Simulation summary

KBeCl2F (#62), temperature: 300 | Boltzmann equation in PET-MAD, on a structure that the potential relaxed and DFT didn't | average phonon linewidth-to-frequency ratio at 300 K from the Boltzmann transport equation with a machine-learned interatomic potential 9.51 %
RbAgMn3Te4 (#88), temperature: 300 | Boltzmann equation in PET-OMat, on a structure that the potential relaxed and DFT didn't | average phonon linewidth-to-frequency ratio at 300 K from the Boltzmann transport equation with a machine-learned interatomic potential 10.20 %
Cu3AsS3 (#198), temperature: 300 | Boltzmann equation in PET-MAD, on a structure that the potential relaxed and DFT didn't | average phonon linewidth-to-frequency ratio at 300 K from the Boltzmann transport equation with a machine-learned interatomic potential 12.85 %
Cs2Hg2CdSnTe6 (#15), temperature: 300 | Boltzmann equation in PET-MAD, on a structure that the potential relaxed and DFT didn't | average phonon linewidth-to-frequency ratio at 300 K from the Boltzmann transport equation with a machine-learned interatomic potential 13.70 %
MoBO3 (#167), temperature: 300, grain: 20 | Boltzmann equation in PET-OMat, on a structure that the potential relaxed and DFT didn't | average phonon linewidth-to-frequency ratio at 300 K from the Boltzmann transport equation with a machine-learned interatomic potential 0.58 % | relative coherence contribution to the lattice thermal conductivity at 300 K (BTE, machine-learned potential) 1.16 % | proportion of heat-carrying phonon scattering due to 4-phonon interactions at 300 K (Peierls-Boltzmann equation, machine-learning force field) 3.1 % | Λ at κ_cum/κ_L = 0.5 (MLP-based phonon BTE, 300 K) 114.3 nm
Ag2BaSnTe4 (I222), temperature: 300 | Boltzmann equation in PET-MAD, on a structure that the potential relaxed and DFT didn't | average phonon linewidth-to-frequency ratio at 300 K from the Boltzmann transport equation with a machine-learned interatomic potential 23.66 %
Tl2In2SeS3 (#166), temperature: 300 | Boltzmann equation in PET-MAD, on a structure that the potential relaxed and DFT didn't | average phonon linewidth-to-frequency ratio at 300 K from the Boltzmann transport equation with a machine-learned interatomic potential 10.51 %
KBr (potassium bromide) (#194), temperature: 300 | Boltzmann equation in PET-MAD, on a structure that the potential relaxed and DFT didn't | average phonon linewidth-to-frequency ratio at 300 K from the Boltzmann transport equation with a machine-learned interatomic potential 5.20 %
SrRuO3 (Pnma), temperature: 300 | Boltzmann equation in PET-OMat, on a structure that the potential relaxed and DFT didn't | average phonon linewidth-to-frequency ratio at 300 K from the Boltzmann transport equation with a machine-learned interatomic potential 3.23 % | relative coherence contribution to the lattice thermal conductivity at 300 K (BTE, machine-learned potential) 12.77 % | proportion of heat-carrying phonon scattering due to 4-phonon interactions at 300 K (Peierls-Boltzmann equation, machine-learning force field) 11.4 % | Λ at κ_cum/κ_L = 0.5 (MLP-based phonon BTE, 300 K) 15.5 nm
MgZn3N2I2 (Pbca), temperature: 300 | Boltzmann equation in PET-MAD, on a structure that the potential relaxed and DFT didn't | average phonon linewidth-to-frequency ratio at 300 K from the Boltzmann transport equation with a machine-learned interatomic potential 8.85 %
ZnMnSnN3 (C222), temperature: 300 | Boltzmann equation in PET-OMat, on a structure that the potential relaxed and DFT didn't | average phonon linewidth-to-frequency ratio at 300 K from the Boltzmann transport equation with a machine-learned interatomic potential 0.99 % | relative coherence contribution to the lattice thermal conductivity at 300 K (BTE, machine-learned potential) 1.38 % | proportion of heat-carrying phonon scattering due to 4-phonon interactions at 300 K (Peierls-Boltzmann equation, machine-learning force field) 4.9 % | Λ at κ_cum/κ_L = 0.5 (MLP-based phonon BTE, 300 K) 89.1 nm
Nd2Zr2O7 (neodymium zirconate) (#227), temperature: 300 | Boltzmann equation in PET-OMat, on a structure that the potential relaxed and DFT didn't | average phonon linewidth-to-frequency ratio at 300 K from the Boltzmann transport equation with a machine-learned interatomic potential 12.50 %
Cs2KBi (#194), temperature: 300 | Boltzmann equation in PET-MAD, on a structure that the potential relaxed and DFT didn't | average phonon linewidth-to-frequency ratio at 300 K from the Boltzmann transport equation with a machine-learned interatomic potential 9.13 %
AgAuInGaTe4 (#82), temperature: 300 | Boltzmann equation in PET-OMat, on a structure that the potential relaxed and DFT didn't | average phonon linewidth-to-frequency ratio at 300 K from the Boltzmann transport equation with a machine-learned interatomic potential 9.69 %
LiScO2 (I41/amd), temperature: 300 | Boltzmann equation in PET-MAD, on a structure that the potential relaxed and DFT didn't | average phonon linewidth-to-frequency ratio at 300 K from the Boltzmann transport equation with a machine-learned interatomic potential 11.56 %
CsGaSCl2 (#62), temperature: 300 | Boltzmann equation in PET-MAD, on a structure that the potential relaxed and DFT didn't | average phonon linewidth-to-frequency ratio at 300 K from the Boltzmann transport equation with a machine-learned interatomic potential 9.02 %
RbLiHgTe2 (#62), temperature: 300 | Boltzmann equation in PET-MAD, on a structure that the potential relaxed and DFT didn't | average phonon linewidth-to-frequency ratio at 300 K from the Boltzmann transport equation with a machine-learned interatomic potential 7.82 %
Zn3AsP (#137), temperature: 300 | Boltzmann equation in PET-MAD, on a structure that the potential relaxed and DFT didn't | average phonon linewidth-to-frequency ratio at 300 K from the Boltzmann transport equation with a machine-learned interatomic potential 9.26 %
Cs4Mg3Cl10 (#64), temperature: 300 | Boltzmann equation in PET-MAD, on a structure that the potential relaxed and DFT didn't | average phonon linewidth-to-frequency ratio at 300 K from the Boltzmann transport equation with a machine-learned interatomic potential 8.50 %